Simulation summary

r²SCAN+SOC predicts that F7Na3Th (Cm, monoclinic) has a r2SCAN E_g w/ SOC of 6.43 eV.
r²SCAN+SOC predicts that BiMg3Sb (P-1, triclinic) has a r2SCAN E_g w/ SOC of 0.87 eV.
r²SCAN+SOC predicts that Cs2S3Zn2 (C2/m, monoclinic) has a r2SCAN E_g w/ SOC of 2.47 eV.
r²SCAN+SOC gives CsHP (P1, triclinic) a r2SCAN E_g w/ SOC of 2.21 eV.